1. Ga<sub>2</sub>BP<sub>3</sub> in #156: r2SCAN volume per atom 17 A^3/atom